First-principles data

transition-state theory on rev-vdW-DF2//r2SCAN+rVV10 predicts that the reaction Hf(MeCp)2Me2 → Hf(MeCp)Me2* + MeCp* (Hf(MeCp)2Me2 = dimethylbis(methylcyclopentadienyl)hafnium) on clean TiN (100) facet (1.78 nm² cell, gas at 10 Pa) (remark: this method missed its lab check on sticking probabilities; with estimated vibrations) has a log10 of the rate constant of the reaction from the adsorbed state in s⁻¹ (250 °C) of -1.0. transition-state theory on rev-vdW-DF2//r2SCAN+rVV10 gives the reaction [C4H7O]* + Hf(NMe2)4 → NMe2* + [C4H7O]Hf(NMe2)3* (Hf(NMe2)4 = tetrakis(dimethylamido)hafnium) at a full inhibitor layer of butanal (bound by butanal → C4H7O* + H*; 3.8 per nm²) on clean TiSi2(001) with the C54 structure (1.57 nm² cell, gas at 10 Pa) (remark: not checked against measurements; from a constrained structure, not a true saddle; the slab has a lower form; with estimated vibrations) a log10 of the rate constant of the reaction from the adsorbed state in s⁻¹ (250 °C) of -7.7. transition-state theory on HSE06-D3(BJ)//r2SCAN+rVV10 gives the reaction F* + Hf(MeCp)2Me(OMe) → Me* + Hf(MeCp)2F(OMe) (Hf(MeCp)2Me(OMe) = methoxo(methyl)bis(methylcyclopentadienyl)hafnium) on amorphous HfO2 slab terminated by 6.7 F per nm² (1.19 nm² cell, gas at 10 Pa) (remark: r2SCAN+rVV10 missed its lab check on sticking probabilities; a lower path may exist; one patch of a glass that a learned potential made; the slab has a lower form; with estimated vibrations) a log10 of the rate constant of the reaction from the adsorbed state in s⁻¹ (250 °C) of -3.2. transition-state theory on ωB97M-V//r2SCAN+rVV10 gives the reaction O-[C5H10F3Si]* + Ru(EtCp)2 → O-Ru(EtCp)* + [C5H10F3Si]EtCp (Ru(EtCp)2 = bis(ethylcyclopentadienyl)ruthenium) at a full inhibitor layer of (dimethylamino)dimethyl(3,3,3-trifluoropropyl)silane (bound by SiMe2(C2H4CF3)(NMe2) + H* → SiC5H10F3* + C2H7N; 2.1 per nm²), less one molecule per cell, on a-SiO2 with a surface OH coverage of 4.1 per nm² (1.45 nm² cell, gas at 10 Pa) (remark: not checked against measurements; a higher saddle may lie on the way; an unconfirmed saddle; one patch of a glass that a learned potential made; the slab has a lower form; with estimated vibrations) a log10 of the rate constant of the reaction from the adsorbed state in s⁻¹ (250 °C) of -28.4. transition-state theory on rev-vdW-DF2//r2SCAN+rVV10 predicts that the reaction HfCp(OMe)3 → Hf(C5H5)(OMe)2* + OMe* (HfCp(OMe)3 = (cyclopentadienyl)trimethoxohafnium) at a full inhibitor layer of aniline (bound by aniline → C6H6N* + ½ H2; 5.4 per nm²) on bare Cu(111) (1.48 nm² cell, gas at 10 Pa) (remark: not checked against measurements; a structure isn't fully relaxed; a surface atom is drawn up, over an unknown barrier; from a constrained structure, not a true saddle; with estimated vibrations) has a log10 of the rate constant of the reaction from the adsorbed state in s⁻¹ (250 °C) of -19.3. transition-state theory on optB88-vdW//r2SCAN+rVV10 predicts that the reaction Ru(cymene)(chd·H)* + H2 → RuH(cymene)(chd·H)* + H* (with that H on an atom that held the fragment) on amorphous Si3N4 with 4.3 NH2 and 4.3 NH per nm², carrying the product of N-H* + Ru(cymene)(chd) → N-Ru(cymene)(chd·H)* (1.16 nm² cell, gas at 10 Pa) (remark: not checked against measurements; a lower path may exist; its edge-sharing tetrahedra may be unusually reactive; one patch of a glass that a learned potential made; the reference surface relaxed to a lower form; the slab has a lower form; the surface rearranged as it relaxed; with estimated vibrations) has a log10 of the rate constant of the reaction from the adsorbed state in s⁻¹ (250 °C) of 0.4. transition-state theory on optB88-vdW//r2SCAN+rVV10 predicts that the reaction MoO2Cl2 → MoO2Cl2* (between the inhibitors) at a full inhibitor layer of butanethiol (bound by BuSH → C4H9S* + ½ H2; 5.9 per nm²), less one molecule per cell, on clean (110) surface of molybdenum (1.54 nm² cell, gas at 10 Pa) (remark: not checked against measurements; from a constrained structure, not a true saddle; the adsorbed precursor is ionized, so this holds only at about one per cell; the top may be a constrained point on the way into the layer; with estimated vibrations) has a log10 of the rate constant of the reaction from the adsorbed state in s⁻¹ (400 °C) of 9.6. transition-state theory on optB88-vdW//r2SCAN+rVV10 predicts that the reaction [C4H9S]* + CoCp(CO)2 → [C4H9S]Co(C5H5)(CO)* + CO (CoCp(CO)2 = dicarbonyl(cyclopentadienyl)cobalt) at a full inhibitor layer of butanethiol (bound by BuSH → C4H9S* + ½ H2; 6.1 per nm²) on clean (0001) surface of cobalt (1.47 nm² cell, gas at 10 Pa) (remark: not checked against measurements; from a constrained structure, not a true saddle; with estimated vibrations) has a log10 of the rate constant of the reaction from the adsorbed state in s⁻¹ (250 °C) of -34.0. transition-state theory on rev-vdW-DF2//r2SCAN+rVV10 gives the reaction O-[C3H9Si]* + WOCl4 → O-WCl4(O[C3H9Si])* at a full inhibitor layer of (dimethylamino)trimethylsilane (bound by SiMe3(NMe2) + H* → SiC3H9* + C2H7N; 2.7 per nm²) on amorphous Al2O3 with 7.2 OH per nm² (1.11 nm² cell, gas at 10 Pa) (remark: not checked against measurements; one patch of a glass that a learned potential made; the slab has a lower form; with estimated vibrations) a log10 of the rate constant of the reaction from the adsorbed state in s⁻¹ (400 °C) of 0.7. transition-state theory on rev-vdW-DF2//r2SCAN+rVV10 predicts that the reaction [C4H9S]* + CoCp2 → C5H5* + [C4H9S]Co(C5H5) (CoCp2 = bis(cyclopentadienyl)cobalt) at a full inhibitor layer of butanethiol (bound by BuSH → C4H9S* + ½ H2; 5.7 per nm²), less one molecule per cell, on clean (0001) surface of ruthenium (1.57 nm² cell, gas at 10 Pa) (remark: not checked against measurements; from a constrained structure, not a true saddle; the true top may be higher; with estimated vibrations) has a log10 of the rate constant of the reaction from the adsorbed state in s⁻¹ (250 °C) of -6.3. transition-state theory on HSE06-D3(BJ)//r2SCAN+rVV10 predicts that the reaction [C4H9S]* + Hf(NMe2)4 → NMe2* + [C4H9S]Hf(NMe2)3 (Hf(NMe2)4 = tetrakis(dimethylamido)hafnium) at a full inhibitor layer of butanethiol (bound by BuSH + NH2* → C4H9S* + NH3; 3.4 per nm²), less one molecule per cell, on Si(100)-(2×1), with one NH2 and one H on each dimer, and every NH2 on the same side of the row (1.18 nm² cell, gas at 10 Pa) (remark: not checked against measurements; from a constrained structure, not a true saddle; with estimated vibrations) has a log10 of the rate constant of the reaction from the adsorbed state in s⁻¹ (250 °C) of -0.6. transition-state theory on r2SCAN+rVV10 predicts that the reaction MoCp2H2 → C10H11Mo* + H* (by C-H scission; MoCp2H2 = bis(cyclopentadienyl)dihydridomolybdenum) at a full inhibitor layer of bis(dimethylamino)dimethylsilane (bound by SiMe2(NMe2)2 → SiC4H12N* + C2H6N*; 1.3 per nm²) on clean (110) surface of tungsten (1.48 nm² cell, gas at 10 Pa) (remark: not checked against measurements; an unconfirmed saddle; other bonds change too; the inhibitors move aside, over an unknown barrier; the top may be a constrained point on the way into the layer; with estimated vibrations) has a log10 of the rate constant of the reaction from the adsorbed state in s⁻¹ (250 °C) of 5.7, a log10 of the reverse rate constant in s⁻¹ (250 °C) of 3.9 and a log10 of the reaction probability per collision (250 °C) of -5.7.